Calculated properties

## OsB$_{4}$ (P4$_{2}$/nmc)
MPB, on r²SCAN with the gap of HSE06 results
min. pitch of two adjacent waveguides operating at 1550 nm: 988 nm

## WS$_{2}$ (P31m)
r²SCAN+rVV10 results
formation energy: -0.71 eV/atom
observed: WS2 (P63/mmc): formation enthalpy = -62 kcal/mol (298 K)

## Zn4As2Br3 (Pa-3), temperature: 300
Boltzmann equation in r²SCAN results
average κ$_{L}$ at 300 K (BTE, r2SCAN): 0.95 W/mK
lowest directional κ$_{L}$ at 300 K (r2SCAN, phonon BTE): 0.95 W/mK
ratio of κ$_{L}$ in the most conductive direction to that in the least conductive at 300 K (Boltzmann transport, r²SCAN): 1.00
mode-averaged phonon linewidth normalized by frequency at 300 K with the r2SCAN meta-GGA: 5.0 %
relative coherence contribution to the lattice thermal conductivity at 300 K (r2SCAN): 30 %

## MgZnS2 (P-4m2), (113) surface
r2SCAN results
surface energy γ: 0.78 J m⁻²

## Sc$_{2}$Te$_{3}$ (C2/m)
optB86b-vdW results
formation energy: -1.25 eV/atom

## Sc$_{5}$Zr$_{3}$N$_{8}$ (R$\bar{3}$m)
r2SCAN results
atomic volume: 11.6 A^3/atom

## Sr$_{3}$PbSeS$_{3}$ (Pm$\bar{3}$m)
r²SCAN+rVV10 results
formation energy: -2.00 eV/atom

## BaZnGe$_{3}$ (I4mm)
r2SCAN results
compression modulus: 58 GPa